DFT results

crystal & space group & case & measured & theory & remark & result \\
\hline
half-Heusler TaFeSb & - & +1% biaxial strain parallel to (001) & - & GLLB-SC & - & m$_h$* (harmonic average over directions) 1.028 m_e \\
GeSiO$_4$ & #9 & -1.6% biaxial strain parallel to (001) & - & revPBE & doubtful & m$_h$* (harmonic average over directions) 4.059 m_e \\
CsPbCl$_2$Br perovskite & #123 & - & - & GGA-PBEsol & - & m$_h$* (harmonic average over directions) 0.163 m_e; Voigt–Reuss–Hill shear modulus 9.56 GPa; E$_{Hill}$ 25.30 GPa; c$_{11}$ 58.06 GPa; c$_{12}$ 8.59 GPa \\
KLiNb$_2$O$_6$ & #5 & +1.6% biaxial strain parallel to (001) & - & GGA-PBEsol & doubtful & m$_h$* (harmonic average over directions) 1.879 m_e \\
titanium orthosilicate (TiSiO$_4$) & #186 & at the lattice parameters of SnSiO$_4$ & - & AM05 & doubtful & m$_h$* (harmonic average over directions) 1.671 m_e \\
HfPt$_3$S$_8$ & #12 & - & - & DFT-LDA & doubtful & m$_h$* (harmonic average over directions) 0.951 m_e \\
Zr$_3$SiO$_8$ & #215 & +2.4% axial strain in the [110] direction & - & GLLB-SC & doubtful & m$_h$* (harmonic average over directions) 3.923 m_e \\
Ge$_5$SnN$_8$ & #82 & - & - & GLLB-SC & doubtful & m$_h$* (harmonic average over directions) 1.879 m_e \\
Mg$_2$GeSiN$_4$ & #7 & ε = +1.6% along [100], all other strain components zero & - & GGA-PBEsol & - & m$_h$* (harmonic average over directions) 1.579 m_e; E(ε) − E(0) 2.578 meV/atom; uniaxial stress (tension positive) 4.737 GPa \\
chalcopyrite MgSiN2 & I-42d & +1% uniaxial strain along [001], other dimensions held & - & revPBE & doubtful: the differences between the cells may be largely numerical noise or rounding & m$_h$* (harmonic average over directions) 1.484 m_e \\
Sc$_2$GeSiO$_7$ & #8 & +1.6% biaxial strain parallel to (010) & - & GGA-PBE & - & m$_h$* (harmonic average over directions) 2.457 m_e; E(ε) − E(0) 4.070 meV/atom; half-trace of the in-plane stress tensor (compression negative) 3.455 GPa \\
6H-SiC & P63mc & +1% uniaxial strain along [11-20] & unstrained SiC (6H, P63mc): hole mass = 1 m_e (single overall value) & GGA-PBE & - & m$_h$* (harmonic average over directions) 0.626 m_e; E(ε) − E(0) 1.466 meV/atom; uniaxial stress (tension positive) 4.486 GPa \\
aluminum phosphide (AlP) & #166 & - & - & GGA-PBE & doubtful & m$_h$* (harmonic average over directions) 0.317 m_e \\
In2Ga3AlN6 & P3m1 & +0.8% biaxial strain in the (11-20) plane & - & GGA-PBE & - & m$_h$* (harmonic average over directions) 0.347 m_e; E(ε) − E(0) 1.502 meV/atom; half-trace of the in-plane stress tensor (compression negative) 2.441 GPa \\
Y$_2$Si$_3$O$_9$ & #193 & at the lattice parameters of La$_2$Si$_3$O$_9$ & - & GGA-PBE & - & m$_h$* (harmonic average over directions) 3.008 m_e \\
GaN & P63/mmc & - & GaN (wurtzite, P63mc): hole mass = 0.8 m_e (approximate) & DFT-LDA & - & m$_h$* (harmonic average over directions) 1.464 m_e \\
MgZnO$_2$ & #8 & pressure: 6 GPa & - & GGA-PBEsol & - & m$_h$* (harmonic average over directions) 0.843 m_e \\
SnSiO$_4$ & #12 & - & - & GGA-PBE & doubtful & m$_h$* (harmonic average over directions) 2.794 m_e \\
CsPt2S3 & R-3m & - & - & r²SCAN & - & m$_h$* (harmonic average over directions) 1.338 m_e \\
ZrGeO4 & Pmn21 & - & - & GGA-PBEsol & - & m$_h$* (harmonic average over directions) 1.766 m_e \\
rubidium cadmium chloride (RbCdCl$_3$) & #186 & - & - & GGA-PBEsol & doubtful & m$_h$* (harmonic average over directions) 1.131 m_e \\
ZnHgSSe & #156 & pressure: 0.5 GPa & - & GGA-PBE & doubtful: the gap is so narrow that the bands may be inverted & m$_h$* (harmonic average over directions) 0.081 m_e \\
Zn$_2$SnSiO$_6$ & #146 & -1.2% biaxial strain parallel to (0001) & - & GGA-PBE & doubtful & m$_h$* (harmonic average over directions) 1.978 m_e \\
BST50 (BaSrTi$_2$O$_6$) & #8 & +1.6% (010) biaxial strain, out-of-plane dimension fixed & - & GGA-PBEsol & doubtful & m$_h$* (harmonic average over directions) 1.276 m_e \\
Al$_4$Se$_3$S & #156 & +3% (0001) biaxial strain, out-of-plane dimension fixed & - & r²SCAN & - & m$_h$* (harmonic average over directions) 0.519 m_e \\
Ga$_4$Al$_3$N$_7$ & #160 & - & - & GGA-PBEsol & - & m$_h$* (harmonic average over directions) 0.614 m_e \\
SrPbNd$_4$O$_8$ & #38 & - & - & GGA-PBE & doubtful & m$_h$* (harmonic average over directions) 7.334 m_e \\
In$_4$AlP$_5$ & #44 & -2.4% biaxial strain parallel to (100) & - & GGA-PBE & - & m$_h$* (harmonic average over directions) 0.185 m_e; E(ε) − E(0) 12.28 meV/atom; half-trace of the in-plane stress tensor (compression negative) -3.215 GPa \\
WMoS$_2$Se$_2$ & #187 & - & - & GLLB-SC & doubtful & m$_h$* (harmonic average over directions) 0.772 m_e \\
ScLaO3 & R3c & - & - & vdW-DF-C09 & doubtful & m$_h$* (harmonic average over directions) 0.812 m_e \\
Mg$_2$Zn$_3$O$_5$ & #8 & strained +4.5% in shear between [010] and [001] & - & GGA-PBEsol & - & m$_h$* (harmonic average over directions) 0.771 m_e; E(ε) − E(0) 2.711 meV/atom; τ$_{shear}$ 1.632 GPa \\
Si$_2$GeO$_6$ & #21 & - & - & DFT-LDA & doubtful & m$_h$* (harmonic average over directions) 2.911 m_e \\